{"formula": "MgZnSn2O6", "sg": "R3", "case": "on the lattice of CdZnSn2O6", "xc": "r2SCAN", "calculated band gap [eV]": 2.39}
{"formula": "MgPbBi2", "sg": "P4/mmm", "xc": "PET-OMat-S (machine-learned potential)", "remark": "without LO-TO splitting", "highest-frequency Γ mode without LO–TO splitting [cm-1]": 135}